Within r²SCAN, Fe<sub>11</sub>Si<sub>5</sub>(102) (space group I4/mmm) is found to have an E<sub>vac</sub> − E<sub>F</sub> of 4.70 eV.